First-principles data

When BaSrTe$_2$O$_8$ [R$\bar{3}$, No. 148] is calculated with MACE-MPA-0+D3(BJ) (machine-learned potential), the Voigt–Reuss–Hill shear modulus is 18.05 GPa, the Young's modulus (Voigt–Reuss–Hill average) is 47.76 GPa, the C11 is 73.89 GPa, the C12 is 43.08 GPa, the C13 is 33.33 GPa and the C33 is 50.64 GPa.
When Li6BiSb [P4/mmm] is calculated with DFT (r2SCAN), the E$_{mix}$ (ref. Li$_3$Sb and Li$_3$Bi, both Fm$\bar{3}$m) is 0.981 meV per atom.
When NaAcSbH [P-6m2] (+2% uniaxial strain along [0001]) is calculated with hybrid DFT (HSE06), the computed lowest direct bandgap is 1.449 eV, the strain energy is 2.370 meV per atom and the applied uniaxial stress (σ > 0 for tension) is 1.604 GPa.
We ran vdW-DF2 on HgCN$_2$ [R$\bar{3}$m, No. 166] and found that its computed E$_{gap}$ is 0.47 eV.